Computed values

Crystal & Symmetry & Case & Method & Remark & Highest-frequency Γ mode without LO–TO splitting [cm^-1] \\
\hline
Fe-Co-Ga compound FeCo$_2$Ga$_3$ & No. 123 & - & DFT (r2SCAN) & doubtful: it relaxed to a cell whose proportions differ from the given one's by over 8%; without LO-TO splitting & 258 \\
uranium iridium boride (UIr$_3$B$_2$) & No. 191 & +1.5% [0001] uniaxial strain, lateral dimensions fixed & DFT (r2SCAN) & doubtful; without LO-TO splitting & 596 \\
indium gallium aluminum nitride (InGa$_4$AlN$_6$) & No. 143 & - & PET-OMAD-S (machine-learned potential) & without LO-TO splitting & 708 \\
Ag2CdGeSSe3 & Cm & - & PET-OMAD-S+D3(BJ) (machine-learned potential) & without LO-TO splitting & 356 \\
AgAuZnSiSe$_4$ & No. 82 & - & DFT (PBEsol) & without LO-TO splitting & 390 \\
CsAgBr$_2$Cl & No. 139 & - & MACE-MPA-0 (machine-learned potential) & without LO-TO splitting & 276 \\
calcium bismuth oxide (Ca$_5$Bi$_2$O$_2$) & No. 123 & - & SevenNet-0 (machine-learned potential) & without LO-TO splitting & 364 \\
barium aluminum silver oxide (Ba$_2$AlAgO$_4$) & No. 123 & - & SevenNet-0 (machine-learned potential) & without LO-TO splitting & 549 \\
rubidium chloride (RbCl$_3$) & No. 166 & - & PBEsol+D3(BJ) & without LO-TO splitting & 279 \\
FePt2Rh & I-4m2 & - & DFT (PBEsol) & without LO-TO splitting & 205 \\
Sr-Ca-Ir compound Sr$_2$Ca$_3$Ir$_2$ & No. 12 & - & PET-OMat-S (machine-learned potential) & without LO-TO splitting & 219 \\
V-Mn-Cu compound V$_5$Mn$_4$Cu & No. 123 & - & MACE-MPA-0 (machine-learned potential) & without LO-TO splitting & 307 \\
Au$_3$VSSe$_3$ & No. 160 & - & HSE12s & without LO-TO splitting & 399 \\
CdLaCuAsP & Cm & - & PET-OMAD-S (machine-learned potential) & without LO-TO splitting & 299 \\
Ca$_{2}$O$_{6}$RuSb & C2/m & - & MACE-MPA-0 (machine-learned potential) & without LO-TO splitting & 546 \\
yttrium scandium sulfide (YSc$_2$S$_3$) & No. 164 & - & DFT (PBEsol) & without LO-TO splitting & 320 \\